Compound & Space group & Case & Theory & Remark & Defect formation energy [eV] \\
\hline
Ge2RuZr2 & P4/mbm & neutral Zr antisite on the Ru site, 30-atom supercell, elemental reference states & HSE06 & doubtful: it includes the strain energy of another functional's geometry & 2.05 \\